Calculated properties

Calculations on MoTa₃W₂ (space group #123) with SevenNet-l3i5 (machine-learned potential) yield a minimum optical phonon frequency ω_min at the Γ point (imaginary modes negative) of 68.84 cm^-1.
With DFT-PBEsol, we obtain for Cu₈PdPt (space group #83) (keeping the Ir₈PdPt lattice) a minimum optical phonon frequency ω_min at the Γ point (imaginary modes negative) of 75.82 cm^-1.
With r2SCAN+rVV10, we obtain for lonsdaleite (C) (initial structure: lonsdaleite) a minimum optical phonon frequency ω_min at the Γ point (imaginary modes negative) of 538.1 cm^-1, a κ_l,avg (300 K) of 1828 W/(m·K), a κ_lat ⊥ c at 300 K of 1870 W/(m·K), a κ_L along the c axis at 300 K of 1743 W/(m·K) and a mean phonon thermal conductivity κ_ph at 300 K, excluding phonon-isotope scattering of 2364 W/(m·K). When C (diamond, Fd-3m) is measured, the thermal conductivity is 2000 W/(m K) (293 K). When C (graphite, P63/mmc) is measured, the thermal conductivity is 2000 W/(m K) (in the basal plane, bulk) and the thermal conductivity is 5.7 W/(m K) (along c, 300 K, pyrolytic).
With HISS, we obtain for Sn₂YZn (space group #129) a minimum optical phonon frequency ω_min at the Γ point (imaginary modes negative) of 61.40 cm^-1.
Calculations on BaLuCuSe3 (space group Cmcm) with PET-MAD-S 1.6 (machine-learned potential) yield a minimum optical phonon frequency ω_min at the Γ point (imaginary modes negative) of 49.69 cm^-1.
Calculations on In2Al2As3Sb (space group R3m) with rev-vdW-DF2 yield a minimum optical phonon frequency ω_min at the Γ point (imaginary modes negative) of 29.33 cm^-1.
With DFT-PBEsol, we obtain for B₂FeRe (space group #38) (keeping the MnFeB₂ lattice) a minimum optical phonon frequency ω_min at the Γ point (imaginary modes negative) of 229.9 cm^-1.
Calculations on ordered Hf₀.₂₅Ti₀.₇₅C (space group #65) with DFT-PBEsol yield a minimum optical phonon frequency ω_min at the Γ point (imaginary modes negative) of 199.0 cm^-1, a dimensionless electron–phonon coupling λ_el-ph of 0.212 and a mean free path l_e of conduction electrons at 300 K of 19.61 nm.
Calculations on TeZn (space group #181) (+4.5% [0001]/[11̄00] shear strain) with DFT-PBEsol yield a minimum optical phonon frequency ω_min at the Γ point (imaginary modes negative) of 42.74 cm^-1.
Calculations on MgNbZnNi (space group F-43m) with SevenNet-l3i5 (machine-learned potential) yield a minimum optical phonon frequency ω_min at the Γ point (imaginary modes negative) of -33.03 cm^-1.
With hybrid DFT (HSE06), we obtain for C₄SiTa₂W (space group #156) a minimum optical phonon frequency ω_min at the Γ point (imaginary modes negative) of 59.07 cm^-1.
With DFT (r2SCAN), we obtain for CsLuS₂ (space group #194) a minimum optical phonon frequency ω_min at the Γ point (imaginary modes negative) of 35.28 cm^-1.
Calculations on In2Al2N3As (space group Pmm2) with hybrid DFT (HSE06) yield a minimum optical phonon frequency ω_min at the Γ point (imaginary modes negative) of 69.52 cm^-1.
Calculations on N₆Ti₄VZr (space group #156) with DFT-PBEsol yield a minimum optical phonon frequency ω_min at the Γ point (imaginary modes negative) of 118.5 cm^-1.
Calculations on coesite (SiO2) (space group C2/c) (-1% biaxial strain in the (010) plane) with DFT (r2SCAN) yield a minimum optical phonon frequency ω_min at the Γ point (imaginary modes negative) of 85.02 cm^-1, a mean clamped-ion dielectric constant of 2.552 and a long-wavelength refractive index n_∞ averaged over polarisation directions of 1.597. As measured, unstrained SiO2 (amorphous) has an electronic permittivity of 2.25. As measured, unstrained SiO2 (coesite, C2/c) has a refractive index of 1.59 (at 589 nm, single listed index).
With DFT-PBEsol, we obtain for AsBaRb (space group #216) a minimum optical phonon frequency ω_min at the Γ point (imaginary modes negative) of 83.29 cm^-1 and a birefringence Δn (n_e − n_o) of 0.000.